Simulation summary

the reaction RuO(cymene)* → Ru(cymene)* + O* on Ru(10-15) precovered with 8.9 O per nm² (1.69 nm² cell, cymene: p-cymene) was studied in r2SCAN+rVV10//rev-vdW-DF2 (remark: the same calculation in rev-vdW-DF2 missed its lab check on clean surfaces' barriers; the layer has a lower arrangement that the search missed; the search may have missed a lower arrangement of the layer; the clean surface was searched harder than the layer; it binds differently on the clean surface; the clean surface's cell may differ in width), where its change in apparent activation energy relative to the clean surface, both measured from the gas phase equals 1.37 eV. the reaction Ir(MeCp)(chd)* → Ir(cyclo[C(CH2)CHCHCHCH])(chd)* + H* on Ir(111) precovered with 5.6 CO per nm² (1.61 nm² cell, chd: 1,3-cyclohexadiene) was studied in RPBE//rev-vdW-DF2 (remark: it binds differently on the clean surface), where its change in apparent activation energy relative to the clean surface, both measured from the gas phase equals 0.75 eV.